We ran r²SCAN+SOC on CaAgGa3 (space group I-4m2) and found that its density of states within about 0.2 eV of the Fermi level is 0.322 states/eV per atom. When Ga₂Mg₃Pd₄ (space group P3̄m1, #164) is calculated with HSE06 hybrid DFT, the density of states within about 0.2 eV of the Fermi level is 0.294 states/eV per atom. We ran DFT (PBEsol) on lanthanum orthoferrite (space group Imma, #74) (+1.6% (001) biaxial strain) and found that its density of states within about 0.2 eV of the Fermi level is 0.546 states/eV per atom, its spin polarisation near the Fermi level is -62.61 % and its largest spin moment on one atom is 2.527 μB. In experiments on unstrained LaFeO3 (orthorhombic perovskite, Pnma), the ordered moment is 4.4 μB (for Fe, neutron diffraction). When GeSe (space group P63/mmc) (-1.2% biaxial strain in the (10-10) plane) is calculated with OFR2, the density of states within about 0.2 eV of the Fermi level is 0.201 states/eV per atom, the mean Fermi velocity is 4.443 10⁵ m/s, the energy relative to the unstrained cell is 0.394 meV/atom and the mean in-plane stress, positive in tension is -1.417 GPa. We ran r2SCAN meta-GGA on 2Ha-tantalum diselenide and found that its density of states within about 0.2 eV of the Fermi level is 0.781 states/eV per atom. We ran r2SCAN meta-GGA on Re5Ga (space group Cmmm) and found that its density of states within about 0.2 eV of the Fermi level is 0.887 states/eV per atom, its shear modulus (Hill average) is 71.30 GPa, its Young's modulus (Hill average) is 199.1 GPa, its Poisson's ratio (Hill average) is 0.396, its longitudinal speed of sound in a polycrystal is 4.686 km/s and its transverse speed of sound in a polycrystal is 1.943 km/s. We ran DFT-LDA on Hf₂S₂Se₄V (space group P3̄m1, #164) (+1.6% [0001] uniaxial strain) and found that its density of states within about 0.2 eV of the Fermi level is 0.250 states/eV per atom, its spin polarisation near the Fermi level is 66.24 % and its largest spin moment on one atom is 1.115 μB. When TaV₆ (space group I4/mmm, #139) (with the lattice vectors of TaNb₆) is calculated with DFT-LDA, the density of states within about 0.2 eV of the Fermi level is 2.306 states/eV per atom.